DFT results

1. thermal ALD of Ru on Ru(0001) using Ru(CO)5 and CH3CH(CH3)OH, doses: 10 Pa for 2 s then 100 Pa for 10 s, with 5 s purges: a mean-field microkinetic model on RPBE//rev-vdW-DF2 (worse than guessing on published processes) (remark: this model missed its lab check; the model has no sink for the precursor's carbon, so any that stays limits growth; unlimited, CVD-like growth from an endless supply of gas) net Ru growth per cycle (100 °C) 770 atoms/nm², net Ru growth per cycle (300 °C) 140000 atoms/nm², net Ru growth per cycle (400 °C) 130000 atoms/nm²
2. thermal ALD of RuSi on Ru/Si-terminated CsCl-type RuSi(110) from Ru(EtCp)2, then Si3H8, doses: 10 Pa for 2 s then 100 Pa for 10 s, with 5 s purges: a mean-field microkinetic model on RPBE//rev-vdW-DF2 (worse than guessing on published processes) (remark: this model missed its lab check; growth from the precursor alone may be false; the model has no sink for the precursor's carbon, so any that stays limits growth; no growth of RuSi; that may be false, as this functional puts deposition too far uphill) net Ru growth per cycle (400 °C) 0.00 atoms/nm², net Si growth per cycle (400 °C) 0.00 atoms/nm²